At the r2SCAN+rVV10 level, the reaction NH3(g) + H* → NH2* + H2(g) (exchange with a surface group; the molecule's H atom bonds to the surface group's H atom, and the rest of the molecule stays on the surface) at a surface Ga atom on otherwise adsorbate-free GaN(112̄0) surface (slab model with a 1.14 nm² lateral cell) (remark: the saddle covers only a later part of the step) shows a q_Bader of the reacting Ga atom at the TS of 1.70 e and a q_Bader of the reacting N atom at the TS of -1.25 e.
According to r2SCAN+rVV10, the reaction NH3(g) + CH3* → NH2* + CH4(g) (exchange with a surface group; the molecule's H atom bonds to the surface group's C atom, and the rest of the molecule stays on the surface) at a surface Ga atom on otherwise H-passivated GaN(0001) slab in which one Sc replaces the nearest like top-layer atom not bonded to the reactive site (H coverage of 3/4 monolayer, adjacent Ga-H group, surface supercell of 1.05 nm²) (remark: the surface rearranged as it relaxed) has a q_Bader of the reacting Ga atom at the TS of 1.64 e, a q_Bader of the reacting C atom at the TS of -0.48 e, a q_Bader of the reacting N atom at the TS of -1.26 e and a q_Bader of the reacting H atom at the TS of 0.34 e.
According to r2SCAN+rVV10, the reaction H* + H* → H2(g) (recombinative desorption) at two bonded surface atoms (Ga-H and N-H) on otherwise clean GaN(10-10), with one Al atom in the nearest like top site that isn't bonded to the site (1.32 nm² cell) has a q_Bader of the reacting Ga atom at the TS of 1.64 e and a q_Bader of the reacting N atom at the TS of -1.60 e.
According to r2SCAN+rVV10, the reaction O-H* + O-GaEt2* → (O)2GaEt* + C2H6 (later ligand exchange; following O-H* + GaEt3 → O-GaEt2* + C2H6; the grafted Ga is bonded to one O and one OH of the surface) on hydroxylated α-Al₂O₃(0001) with 15.3 bridging OH/nm² (slab model with a 1.37 nm² lateral cell) has a q_Bader of the reacting Ga atom at the TS of 1.63 e and a q_Bader of the reacting C atom at the TS of -0.43 e.